{"formula": "silicon-I", "case": "vacancy paired with a vacancy, charge -1, spin 1/2, about Cs symmetry, nucleus: Si with 4 Si at 2.36 to 2.37 Å, 3.9 Å from the atom with the most spin, mean of 2 alike", "xc": "HSE06", "remark": "the ground state is unsure; may not be the lowest state of this charge; may be spin-contaminated; not the lowest state that a search found; the isotropic part lacks core polarization", "isotropic ²⁹Si hyperfine parameter A_iso [MHz]": -24.0, "b(²⁹Si) (A∥ = a + 2b) [MHz]": -3.76}